Q: What does DFT (PBEsol) give for In5NP3As (Imm2, No. 44) (-1% uniaxial strain along [100])?
A: The energy relative to the unstrained cell is 0.644 meV/atom and the uniaxial stress, positive in tension is -0.893 GPa.

Q: What does DFT (PBEsol) give for ScAu4 (I4/m, No. 87) (+2.4% uniaxial strain along [110], other dimensions held) (remark: without LO-TO splitting)?
A: The highest zone-center phonon frequency is 215 cm⁻¹.

Q: What does PET-OMAD-S (machine-learned potential) give for cubic Laves phase TaCr2 (remark: without LO-TO splitting)?
A: The highest zone-center phonon frequency is 372 cm⁻¹.

Task: estimate the DFT (r2SCAN) result for V5Pd (Cmmm, No. 65) (on the lattice of Nb5Pd) (remark: doubtful).
Answer: lowest optical phonon at the zone centre (negative if imaginary) -159.9 cm⁻¹

Q: What does DFT (LDA) give for BaCa2PAs (P4mm)?
A: The volume is 34 Å³ per atom.

Task: estimate the hybrid DFT (HSE06) result for CsNaSe (P4/nmm, No. 129).
Answer: calculated band gap 3.0 eV

Task: estimate the DFT (PBEsol) result for NbMo2Si6 (C222).
Answer: lowest optical phonon at the zone centre (negative if imaginary) 176.9 cm⁻¹, electron-phonon coupling constant λ 0.247 and electrons' mean free path at 300 K 7.913 nm

Q: What does DFT (PBEsol) give for Si3C (Pmn21, No. 31) (-0.5% biaxial strain in the (100) plane)?
A: The lattice constant a is 3.368 Å, the lattice constant b is 5.740 Å, the lattice constant c is 6.014 Å, the density is 2.750 g/cm³, the mean distance to the nearest neighbour is 1.917 Å and the shortest distance from Si to its first shell of neighbours is 1.896 Å.

Task: estimate the Stillinger-Weber (force field) result for Zn2CdHgS3Se (Pm, No. 6) (-2.4% biaxial strain in the (001) plane).
Answer: lowest optical phonon at the zone centre (negative if imaginary) 64.69 cm⁻¹

Q: What does hybrid DFT (HSE06) give for Sr2MgAg (P4mm, No. 99)?
A: The formation energy is -0.1 eV per atom.

Task: estimate the DFT (LDA) result for TiW2Mo2C5 (P3m1, No. 156) (remark: doubtful: it includes the strain energy of another functional's geometry).
Answer: formation energy -0.2 eV per atom

Task: estimate the PET-MAD-S 1.6 (machine-learned potential) result for SnHg3S4 (P-43m, No. 215).
Answer: elastic constant C11 58.42 GPa, elastic constant C12 49.77 GPa and elastic constant C44 -15.25 GPa

Task: estimate the DFT (PBEsol) result for NaAlSe2 (C2, No. 5) (-1.2% uniaxial strain along [010]) (remark: without LO-TO splitting).
Answer: highest zone-center phonon frequency 435 cm⁻¹

Q: What does vdW-DF-C09 give for SrPbSe2 (C2/m, No. 12) (on the lattice of SrSnSe2)?
A: The calculated smallest direct gap is 0.847 eV.

Q: What does r2SCAN+D4 give for BeHgZnS3 (Imm2, No. 44) (-0.75% biaxial strain in the (100) plane)?
A: The lowest optical phonon at the zone centre (negative if imaginary) is 32.00 cm⁻¹, the mean electronic relative permittivity is 6.250 and the long-wavelength refractive index (mean over directions) is 2.500.

Task: estimate the SOGGA11 result for Ca3GaO (Pm-3m, No. 221).
Answer: volume 24 Å³ per atom